Calculated properties

## BiSbSeTe2 (space group Cm, monoclinic), atomically thin sheet, 1 layer
r2SCAN+D3(BJ) results
remark: doubtful
electron affinity: 4.7 eV